Calculated properties

We ran Eliashberg theory (on r2SCAN's linear response, with PBEsol's spin-orbit correction) on PtP₃ (space group Im3̄) and found that its r2SCAN superconducting coherence length in the clean limit, including any spin-orbit correction is 36 nm, its λ × mean-squared phonon energy from r2SCAN (SOC correction included, if any) is 870 meV² and its logarithmic average phonon frequency ω_log in r2SCAN, including any spin-orbit correction is 28.7 meV.
When BiSnTe₃ (space group R3m) is calculated with Eliashberg theory (on r2SCAN's linear response, with PBEsol's spin-orbit correction), the r2SCAN superconducting coherence length in the clean limit, including any spin-orbit correction is 85 nm, the λ × mean-squared phonon energy from r2SCAN (SOC correction included, if any) is 53 meV² and the logarithmic average phonon frequency ω_log in r2SCAN, including any spin-orbit correction is 6.1 meV.